With r²SCAN, we obtain for a Zn atom (neighbours O at 1.84, 1.90 and 1.96 Å; nearest metal In at 2.83 Å; 2.94 Å from the defect) at an O vacancy (charge +2; the missing O was bonded to 1 In, 1 Ga and 1 Zn; nearest metals In at 2.6 Å, Zn at 2.9 Å and Zn at 3.4 Å) in amorphous InGaZnO4 with a low mass density of 5.24 g cm⁻³ (remark: such values missed their lab check; a learned potential made the glass; includes a lasting rearrangement of the glass) a ⁶⁷Zn quadrupolar coupling constant C_Q of 48.9 MHz and an asymmetry parameter of the nuclear quadrupole interaction of 0.56.